Computed values

- CdZn2Se2Te (P3m1): DFT-PBEsol calculated band gap 0.0 eV